Crystal	Symmetry	System	Theory	Result
RhCo3Al4	P4/mmm, No. 123	-	r²SCAN	length of lattice vector a 2.868 Å; c 11.43 Å
CuPtBiS3 (0 0 1) surface	P212121, No. 19	18.7 Å film	r²SCAN	VBM depth below vacuum 5.09 eV